Task: estimate the HSE06 on r2SCAN geometries result for InSb:Ge (F-43m, N_Ge = 4.5×10²⁰ cm⁻³, 3.12% of In sites) (periodic array of neutral dopants, at the undoped r2SCAN+rVV10 lattice, no spin-orbit coupling) (remark: not checked against measurements).
Answer: free-electron-to-donor ratio n/N_D 1 and calculated undoped host band gap 0.323 eV

Q: What does HSE06 on r2SCAN geometries give for BAs (F-43m) with C on 1.56% of the B sites (5.7×10²⁰ cm⁻³) (periodic array of neutral dopants, at the undoped r2SCAN lattice, no spin-orbit coupling) (remark: not checked against measurements; one dopant per cell can't show mixed charge states)?
A: The free-electron-to-donor ratio n/N_D is 1.

Task: estimate the HSE06 on r2SCAN geometries result for α-Ga₂O₃ (R-3c) with Sn/(Sn+Ga) = 3.12% (1.3×10²¹ cm⁻³) (periodic array of neutral dopants, at the undoped r2SCAN lattice, no spin-orbit coupling) (remark: not checked against measurements).
Answer: free-electron-to-donor ratio n/N_D 1 and calculated undoped host band gap 4.616 eV

Task: estimate the HSE06 on r2SCAN geometries result for cubic BN (F-43m) with Ge on 1.56% of the B sites (1.3×10²¹ cm⁻³) (periodic array of neutral dopants, at the undoped r2SCAN lattice, no spin-orbit coupling) (remark: not checked against measurements).
Answer: free-electron-to-donor ratio n/N_D 1 and calculated undoped host band gap 5.786 eV

Task: estimate the LAK on r2SCAN geometries result for crystalline InGaZnO₄ (R3m) containing 7.7×10²⁰ cm⁻³ of substitutional B on 6.25% of the Zn positions (crystal with Ga and Zn in separate layers, periodic array of neutral dopants, at the undoped r2SCAN lattice, site symmetry m, no spin-orbit coupling) (remark: not checked against measurements; another form is close in energy, and other methods may prefer it).
Answer: free-electron-to-donor ratio n/N_D 1